HSE06 on r2SCAN geometries gives an In atom (bonded to 5 O; to 6 O without the defect; 2.66 Å from the defect) at an O vacancy holding one H (charge -1; as H on metal; the missing O was bonded to 3 In and 1 Ga; nearest metals Ga at 2.0 Å, Ga at 2.2 Å, In at 2.3 Å, In at 2.3 Å and In at 2.9 Å) in a-InGaZnO4 (remark: such values missed their lab check, which had only other elements; a learned potential made the glass; metals trap two of the electrons, and in HSE06 such forms are almost never as stable as charge +1; includes a lasting rearrangement of the glass) an indium-115 quadrupolar coupling C_Q of 261 MHz.